Formula, Space group, System, Method, Remark, Result
TaVGe2Si2, C2/m, -, DFT (PBEsol), -, volume 14.3 Å³ per atom
CaAuPdGe2, I-4m2, -, r2SCAN meta-GGA, -, density of electronic states g(E) within roughly 0.2 eV on either side of the Fermi level 0.418 states/eV per atom
As4O7, P-1, -, DFT-LDA, -, directionally averaged hole effective mass (harmonic mean) 1.312 m_e
NaGeAs, R3m, -, DFT (PBEsol), -, elastic tensor component C33 54.46 GPa; elastic tensor component C44 14.43 GPa; polycrystalline Poisson's ratio ν (Hill average) 0.242; longitudinal sound speed in the polycrystalline material 4.105 km s⁻¹; shear sound speed (polycrystalline) 2.395 km s⁻¹; ΘD (elastic) 276.4 K
ordered Sc0.5In0.5N, R-3m, "(0001)-plane biaxial strain: +1.5%, cell clamped out of plane", WC, -, theoretical Eg 1.04 eV
Ba2HgO2Cl2, C2/m, -, r2SCAN meta-GGA, -, volume 24.9 Å³ per atom
ordered CdS0.25Se0.5Te0.25, P-4m2, -, DFT-LDA, without LO-TO splitting, maximum zone-center phonon frequency (no LO-TO splitting) 261 cm-1
GaZn2SbSO5, P1, -, r2SCAN meta-GGA, without LO-TO splitting, maximum zone-center phonon frequency (no LO-TO splitting) 666 cm-1
BaSr2MgSi2O8, P-3m1, -, r2SCAN+rVV10, -, volume 13.0 Å³ per atom
CsYO2, P63/mmc, -, HSE06 hybrid DFT, -, theoretical Eg (direct) 4.421 eV
Hf2GaN, P63/mmc, -, DFT (PBEsol), -, formation enthalpy -1.23 eV atom⁻¹
InCu3S2, C2/m, -, r2SCAN meta-GGA, -, volume 17.9 Å³ per atom
MgCd5Te6, R3, -, HSE06 hybrid DFT, -, theoretical Eg (direct) 1.827 eV
BaMgBiF, P4/nmm, -, r2SCAN+D3(BJ), without LO-TO splitting, maximum zone-center phonon frequency (no LO-TO splitting) 275 cm-1
PdPt4Ag4, I4/mmm, -, r2SCAN meta-GGA, -, D_calc 15.26 g/cm³; mean NN distance 2.812 Å; unit cell dimension a 8.492 Å; length of lattice vector c 3.979 Å; average distance between Pd and its 12 nearest neighbours 2.816 Å; average distance between Pt and its 12 nearest neighbours 2.822 Å
YPt, Cmcm, -, DFT (PBEsol), -, theoretical Eg 0.00 eV
Sc4PAsBi2, P2/m, +5.4% shear strain between [010] and [001], r2SCAN meta-GGA, -, density of electronic states g(E) within roughly 0.2 eV on either side of the Fermi level 0.226 states/eV per atom; E_strain 10.38 meV per atom; shear stress 2.621 GPa
InGa5Te3Se3, Cm, -, HSE06+D3(BJ), -, min. optical phonon freq. at Γ (imag. as negative) 44.33 cm-1
K4PdPtH4, Cmmm, -, r2SCAN meta-GGA, -, conduction-band effective mass 0.36 m_e
stannite Cu2CdSiTe4, I-42m, "(110)-plane biaxial strain: +3%, cell clamped out of plane", r2SCAN meta-GGA, -, mean NN distance 2.637 Å; shortest bond length from Cu to its first coordination sphere 2.622 Å; longest center-to-vertex distance in the Cu coordination polyhedron 2.641 Å
ordered Ba0.5Sr0.5TaNS2, I4mm, -, DFT (PBEsol), without LO-TO splitting, maximum zone-center phonon frequency (no LO-TO splitting) 944 cm-1
LuRhH6, R-3m, -, SG4, -, min. optical phonon freq. at Γ (imag. as negative) 67.18 cm-1; one-third of the trace of the high-frequency dielectric tensor 9.578; long-wavelength refractive index n∞ averaged over polarisation directions 3.095
SrRu2O6, P-31m, +0.75% shear strain between [1-100] and [0001], vdW-DF3-opt2, -, E_strain 0.098 meV per atom; shear stress 0.311 GPa
ordered Mg0.75Zn0.25O, Pmmm, -, r2SCAN+D3(BJ), -, theoretical Eg 3.75 eV